Simulation summary

Compound & Symmetry & Functional & Average Cu Bader charge [e] & Average Sb Bader charge [e] & Average Cl Bader charge [e] \\
\hline
Cu2SbCl6 & C2 & r²SCAN+U+rVV10 & 0.82 & 1.68 & -0.55 \\